At the HSE06 level, Cs$_6$Fe$_2$O$_5$ (Cm) shows a calculated widest band gap in the vicinity of the Fermi level of 2.630 eV, a calculated energy separation between the highest filled and lowest empty states of 2.630 eV and a largest on-site spin moment of 3.384 μB.